Computed values

Formula	Space group	System	Method	Result
tetragonal CaZn2AlSi	I-4m2	-	AM05	electronic density of states near the Fermi level (within about 0.4 eV) 0.233 states/eV per atom
Y2Fe2Ga	P2/m	-	PBEsol	electronic density of states near the Fermi level (within about 0.4 eV) 0.981 states/eV per atom; Voigt–Reuss–Hill shear modulus 40.61 GPa; aggregate Young's modulus Y (VRH) 106.1 GPa; isotropic Poisson ratio (VRH) 0.306; longitudinal acoustic velocity (polycrystalline average) 4.766 km/s; isotropic aggregate V_S 2.520 km/s
cubic Hf3ZrN	Pm-3m	P substitutional on N (PN), substitution level 1/8	r2SCAN	electronic density of states near the Fermi level (within about 0.4 eV) 0.802 states/eV per atom
Rh3Sn	I4/mmm	Cd substituting for Sn, 1 in 8	r2SCAN	electronic density of states near the Fermi level (within about 0.4 eV) 1.025 states/eV per atom
cubic V12IrRh3	Fm-3	-	mBEEF	electronic density of states near the Fermi level (within about 0.4 eV) 0.836 states/eV per atom
Ti3Sn	Pm-3m	Mn substituting for Ti, 1 in 24	rev-vdW-DF2	electronic density of states near the Fermi level (within about 0.4 eV) 1.520 states/eV per atom; spin polarization around the Fermi energy 0.33 %; largest atomic spin magnetic moment 3.021 Bohr magnetons
monoclinic Ta3TiC3Si	Cm	neutral C vacancy (VC) (next to 3 Ta and 2 Ti), 24 atoms per supercell	HISS	electronic density of states near the Fermi level (within about 0.4 eV) 0.268 states/eV per atom
Cu2Al3	P-3m1	Sn substituting for Cu, 1 in 12	vdW-DF-C09	electronic density of states near the Fermi level (within about 0.4 eV) 0.292 states/eV per atom